First-principles data

MACE-MPA-0 (machine-learned potential) predicts that yttrium niobate (YNbO4) (space group Cmmm) has a formation enthalpy of -3.14 eV atom⁻¹.

r²SCAN predicts that the yttrium gold oxide Y2AuO2 (space group I4/mmm) has a formation enthalpy of -2.86 eV atom⁻¹.

LDA gives Sr4BiAs (space group Cmcm) a formation enthalpy of -0.86 eV atom⁻¹.

LDA gives Cd3ZnSe4 (space group R3m) a formation enthalpy of -0.55 eV atom⁻¹.

r²SCAN predicts that Cr3Si-type Ta3Pt has a formation enthalpy of -0.45 eV atom⁻¹.

r²SCAN predicts that MgHg2Be2ZnS6 (space group Cm) has a formation enthalpy of -0.88 eV atom⁻¹.

HSE predicts that RbTlIn2Se2 (space group P-1) has a formation enthalpy of -0.66 eV atom⁻¹.

LDA predicts that ScAsS3 (space group R3c) has a formation enthalpy of -1.07 eV atom⁻¹.

PET-OMat-S (machine-learned potential) predicts that intermetallic Ti2Ru4RhAl3 (space group P4mm) has a formation enthalpy of -0.78 eV atom⁻¹.

MS-PBEl predicts that intermetallic BaMg2Zn (space group R3m) (remark: doubtful: it includes the strain energy of another functional's geometry) has a formation enthalpy of -0.05 eV atom⁻¹.

GGA-PBEsol gives the palladium platinum germanide PdPtGe2 (space group Pmn21) a formation enthalpy of -0.52 eV atom⁻¹.

GGA-PBEsol gives IrNi (space group Pm-3m) a formation enthalpy of 0.15 eV atom⁻¹.

r²SCAN predicts that ordered Rb0.5K1.5S (space group P-4m2) has a formation enthalpy of -1.25 eV atom⁻¹.

BEEF-vdW predicts that Ca3SiO (space group Imma) has a formation enthalpy of -1.50 eV atom⁻¹.

LDA gives intermetallic W2MoPt (space group P4/mmm) a formation enthalpy of -0.06 eV atom⁻¹.

rev-vdW-DF2 predicts that SrNa2SiS3Se (space group Cm) (remark: doubtful: it includes the strain energy of another functional's geometry) has a formation enthalpy of -1.35 eV atom⁻¹.

r²SCAN predicts that In6SbAs5 (space group Cm) has a formation enthalpy of -0.22 eV atom⁻¹.

HSE gives Sc4TiN4 (space group I4/m) (remark: doubtful: it includes the strain energy of another functional's geometry) a formation enthalpy of -1.80 eV atom⁻¹.

GGA-PBEsol predicts that the indium gallium aluminum phosphide In3GaAl2P6 (space group P-4m2) has a formation enthalpy of -0.35 eV atom⁻¹.

HSE gives Mg5ZnS2Se2Te2 (space group P1) a formation enthalpy of -1.22 eV atom⁻¹.

HSE gives Ta2NiIrPt2Zn2 (space group C222) a formation enthalpy of -0.59 eV atom⁻¹.

HSE predicts that the zinc zirconium titanium nitride Zn2ZrTiN4 (space group P2/m) has a formation enthalpy of -0.87 eV atom⁻¹.

r2SCAN+D3(BJ)-ATM gives BaTiP2S8 (space group P-3) (remark: doubtful: it includes the strain energy of another functional's geometry) a formation enthalpy of -1.04 eV atom⁻¹.

rMS-RPBEl predicts that the palladium indium fluoride Pd2InF8 (space group C2/m) (remark: doubtful: it includes the strain energy of another functional's geometry) has a formation enthalpy of -1.47 eV atom⁻¹.